First-principles data

When BaMnF₄ (barium manganese fluoride) in Cmc2₁ is calculated with r2SCAN+U, the modulus of rigidity (G) is 24 GPa and the Young's modulus E is 62 GPa.
We ran DFT (PBEsol) on Sc₃S₂ (scandium sulfide) in R3̄m and found that its modulus of rigidity (G) is 48 GPa and its Young's modulus E is 123 GPa.
We ran r2SCAN meta-GGA on Li₈Nb₂O₉ (lithium niobium oxide) in P1̄ and found that its modulus of rigidity (G) is 71 GPa and its Young's modulus E is 174 GPa.
In experiments on Co2Si (Pnma), the Young's modulus is 150 GPa. We ran r2SCAN meta-GGA on Co₂Si (cobalt silicide) in Amm2 and found that its modulus of rigidity (G) is 99 GPa and its Young's modulus E is 258 GPa.
When Lu₁₂Ta₃ReO₂₈ (lutetium tantalum rhenium oxide) in C2 is calculated with r2SCAN meta-GGA, the modulus of rigidity (G) is 90 GPa and the Young's modulus E is 228 GPa.
When HoMgNi in P-62m is calculated with r2SCAN meta-GGA, the modulus of rigidity (G) is 18 GPa and the Young's modulus E is 51 GPa.
We ran r2SCAN meta-GGA on Lu₇Y₈CuO₃₂ in P1 and found that its modulus of rigidity (G) is 62 GPa and its Young's modulus E is 164 GPa.
We ran r2SCAN meta-GGA on LaRhHg2 in Cmcm and found that its modulus of rigidity (G) is 25 GPa and its Young's modulus E is 69 GPa.
We ran r2SCAN meta-GGA on Sm2CuIn3 in P3m1 and found that its modulus of rigidity (G) is 44 GPa and its Young's modulus E is 108 GPa.
We ran r2SCAN meta-GGA on Ti2Sn in I4/mcm and found that its modulus of rigidity (G) is 57 GPa and its Young's modulus E is 143 GPa.
When Ti₃V₃C (titanium vanadium carbide) in Fd3̄m is calculated with r2SCAN meta-GGA, the modulus of rigidity (G) is 51 GPa and the Young's modulus E is 138 GPa.
We ran r2SCAN+rVV10 on BaPb₂H₂(CO₃)₂ in R3̄m and found that its modulus of rigidity (G) is 23 GPa and its Young's modulus E is 60 GPa.